Al2NiNb6 (space group P-62m)
functional: DFT-r2SCAN
absorption cross section per particle volume (C_abs/V) for a small sphere immersed in water, 400 to 700 nm: 12 μm²/μm³
absorption cross section per particle volume (C_abs/V) for a small sphere immersed in water, 700 to 1350 nm: 3.7 μm²/μm³

Y5AsSe5 (space group C2/m)
functional: r2SCAN+rVV10
absorption cross section per particle volume (C_abs/V) for a small sphere immersed in water, 400 to 700 nm: 5.3 μm²/μm³
absorption cross section per particle volume (C_abs/V) for a small sphere immersed in water, 700 to 1350 nm: 25 μm²/μm³

RhZrSi (space group P-62m)
functional: DFT-r2SCAN
absorption cross section per particle volume (C_abs/V) for a small sphere immersed in water, 400 to 700 nm: 12 μm²/μm³
absorption cross section per particle volume (C_abs/V) for a small sphere immersed in water, 700 to 1350 nm: 4.1 μm²/μm³

In2RhMg8 (space group Immm)
functional: DFT-r2SCAN
absorption cross section per particle volume (C_abs/V) for a small sphere immersed in water, 400 to 700 nm: 11 μm²/μm³
absorption cross section per particle volume (C_abs/V) for a small sphere immersed in water, 700 to 1350 nm: 4.6 μm²/μm³

Ga3Gd5 (space group P4/ncc)
functional: DFT-r2SCAN
absorption cross section per particle volume (C_abs/V) for a small sphere immersed in water, 400 to 700 nm: 21 μm²/μm³
absorption cross section per particle volume (C_abs/V) for a small sphere immersed in water, 700 to 1350 nm: 5.3 μm²/μm³

GaNi2La5 (space group I4/mcm)
functional: DFT-r2SCAN
absorption cross section per particle volume (C_abs/V) for a small sphere immersed in water, 400 to 700 nm: 17 μm²/μm³
absorption cross section per particle volume (C_abs/V) for a small sphere immersed in water, 700 to 1350 nm: 4.0 μm²/μm³

In3Ir2Ca2 (space group C2/m)
functional: DFT-r2SCAN
absorption cross section per particle volume (C_abs/V) for a small sphere immersed in water, 400 to 700 nm: 19 μm²/μm³
absorption cross section per particle volume (C_abs/V) for a small sphere immersed in water, 700 to 1350 nm: 6.1 μm²/μm³

AlAu6Ba2Ge (space group Immm)
functional: DFT-r2SCAN
absorption cross section per particle volume (C_abs/V) for a small sphere immersed in water, 400 to 700 nm: 25 μm²/μm³
absorption cross section per particle volume (C_abs/V) for a small sphere immersed in water, 700 to 1350 nm: 7.8 μm²/μm³

Al3AuTi2 (space group R-3m)
functional: DFT-r2SCAN
absorption cross section per particle volume (C_abs/V) for a small sphere immersed in water, 400 to 700 nm: 17 μm²/μm³
absorption cross section per particle volume (C_abs/V) for a small sphere immersed in water, 700 to 1350 nm: 5.7 μm²/μm³

AuYRbTe3 (space group Cmcm)
functional: r2SCAN+rVV10
absorption cross section per particle volume (C_abs/V) for a small sphere immersed in water, 400 to 700 nm: 4.9 μm²/μm³
absorption cross section per particle volume (C_abs/V) for a small sphere immersed in water, 700 to 1350 nm: 14 μm²/μm³

TiMoAs4 (space group Cm)
functional: DFT-r2SCAN
absorption cross section per particle volume (C_abs/V) for a small sphere immersed in water, 400 to 700 nm: 7.5 μm²/μm³
absorption cross section per particle volume (C_abs/V) for a small sphere immersed in water, 700 to 1350 nm: 2.4 μm²/μm³

Sr2Pd5P2 (space group P4/mmm)
functional: DFT-r2SCAN
absorption cross section per particle volume (C_abs/V) for a small sphere immersed in water, 400 to 700 nm: 22 μm²/μm³
absorption cross section per particle volume (C_abs/V) for a small sphere immersed in water, 700 to 1350 nm: 5.5 μm²/μm³

Cu2Pt7Y3 (space group R-3m)
functional: DFT-r2SCAN
absorption cross section per particle volume (C_abs/V) for a small sphere immersed in water, 400 to 700 nm: 14 μm²/μm³
absorption cross section per particle volume (C_abs/V) for a small sphere immersed in water, 700 to 1350 nm: 4.1 μm²/μm³

Ca2Pd3Pt (space group R-3m)
functional: DFT-r2SCAN
absorption cross section per particle volume (C_abs/V) for a small sphere immersed in water, 400 to 700 nm: 21 μm²/μm³
absorption cross section per particle volume (C_abs/V) for a small sphere immersed in water, 700 to 1350 nm: 4.4 μm²/μm³

Ga2PtTi3 (space group P4/mmm)
functional: DFT-r2SCAN
absorption cross section per particle volume (C_abs/V) for a small sphere immersed in water, 400 to 700 nm: 13 μm²/μm³
absorption cross section per particle volume (C_abs/V) for a small sphere immersed in water, 700 to 1350 nm: 4.7 μm²/μm³

Zn2AuCuMg2Sc2 (space group P-4m2)
functional: DFT-r2SCAN
absorption cross section per particle volume (C_abs/V) for a small sphere immersed in water, 400 to 700 nm: 23 μm²/μm³
absorption cross section per particle volume (C_abs/V) for a small sphere immersed in water, 700 to 1350 nm: 5.1 μm²/μm³